Calculated properties

At the PET-OMat-S (machine-learned potential) level, Sc2YGaN4 (space group R3m) shows a min. optical phonon freq. at Γ (imag. as negative) of 72.64 cm-1. According to evGW@r2SCAN, Y3InS6 (space group R3) has a theoretical smallest valence-to-conduction band gap at the same k-point of 3.789 eV. According to hybrid DFT (HSE06), LuSeCl (space group F-43m) has a D_calc of 6.483 g/cc, an avg. NN distance r_NN of 2.887 Å, a lattice parameter a of 6.668 Å and a mean distance between the lutetium site and the 8 closest atoms of 2.887 Å. According to optB88-vdW, CuSc3As2Te2 (space group P-4m2) has a CBM effective mass of 1.88 m_e. According to HISS, Hf2ZrGa3 (space group Cmmm) ((001)-plane biaxial strain: +2.25%) has a density of electronic states g(E) within roughly 0.2 eV on either side of the Fermi level of 0.531 states/eV per atom, an E_strain of 12.02 meV per atom and an average in-plane stress (tensile positive) of 4.453 GPa. At the DFT (PBEsol) level, Ca2In3Sn (space group Cm) shows a compression modulus of 42 GPa. At the BEEF-vdW level, MnNiTe4 (space group P2/m) shows a theoretical band-gap energy of 0.00 eV. At the rMS-RPBEl level, kesterite Ag2ZnSiSe4 (remark: doubtful) shows a reciprocal of the direction-averaged inverse hole effective mass of 0.406 m_e. At the GFN1-xTB (tight binding) level, GeSi5N8 (space group F-43m) shows a volume per atom of 9.2 Å^3/atom. According to optPBE-vdW, Ir2Co4AlGa5 (space group I4/mmm) has a density of electronic states g(E) within roughly 0.4 eV on either side of the Fermi level of 0.470 states/eV per atom, a spin polarization near the Fermi level of 11.11 % and a maximum site-projected spin moment of 0.326 μB. At the DFT (PBEsol) level, YLaSi2 (space group Pmc21) (constrained to the CaLaSi2 lattice) shows a ρ(300 K) of 49.0 μΩ·cm. At the PBEsol+SOC level, Mg3Al (space group Fm-3m) shows a density of electronic states g(E) within roughly 0.2 eV on either side of the Fermi level of 0.391 states/eV per atom. According to DFT (r2SCAN), Sr2HfPtO6 (space group C2/m) (+3% biaxial strain in the (001) plane, other dimensions held) has a min. optical phonon freq. at Γ (imag. as negative) of 34.60 cm-1, a mean electronic dielectric constant ε_∞ of 5.229 and a static refractive index n(0) averaged over directions of 2.287. According to DFT (r2SCAN), Mg3Pd2In (space group P4/mmm) has a c-axis resistivity–mean free path product of 10.47 10⁻¹⁶ Ω m². According to rVV10, C6N6O3 (space group P63/m) (under an applied pressure of 1 GPa) (remark: without LO-TO splitting) has a highest Γ-point phonon frequency of 2174 cm-1. At the DFT (r2SCAN) level, SrAl2O4 (space group C2) ((010)-plane biaxial strain: -0.75%) shows a d_max from Sr to its first coordination shell of 2.678 Å and a perpendicular strain ε_⊥ along the (010) normal of 0.654 %. According to DFT (PBEsol), Cd3Zn3S2Se4 (space group P3m1) has a compression modulus of 60 GPa. At the DFT (PBEsol) level, KBeP (space group P63/mmc) shows a stiffness matrix element C13 of 9.63 GPa, a stiffness matrix element C33 of 78.70 GPa, a stiffness matrix element C44 of 22.37 GPa, an isotropic Poisson ratio (VRH) of 0.196, a longitudinal sound velocity v_l (polycrystalline) of 6.726 km s⁻¹ and a transverse sound velocity v_t of the polycrystalline aggregate of 4.135 km s⁻¹. According to HLE16, Cs2AgAs (space group Cmcm) has a theoretical band-gap energy of 1.89 eV. At the hybrid DFT (HSE06) level, Be3HgS3Se (space group P3m1) shows a theoretical smallest valence-to-conduction band gap at the same k-point of 2.161 eV. At the SevenNet-0+D3(BJ) (machine-learned potential) level, TeSeO4 (space group Pmc21) (remark: doubtful: it relaxed to a cell whose proportions differ from the given one's by over 8%) shows a maximum zone-centre vibrational frequency of the computational cell of 823.0 cm-1 and an alloy formation enthalpy from the Pmc21 parent compounds SeO2 and TeO2 of -3.206 meV per atom. According to PBEsol+D3(BJ)+SOC, RbCsMgBrCl3 (space group I4mm) has a volume per atom of 28.9 Å^3/atom. According to DFT (PBEsol), CuAg3Si2Se6 (space group P1) (under an applied pressure of 0.5 GPa) has a volume per atom of 22.8 Å^3/atom. According to DFT (r2SCAN), Zr2Zn3Ga (space group Pmm2) has a lattice parameter a of 3.242 Å, a lattice constant b of 4.272 Å, a c of 7.381 Å, a D_calc of 7.283 g/cc and an avg. NN distance r_NN of 2.613 Å.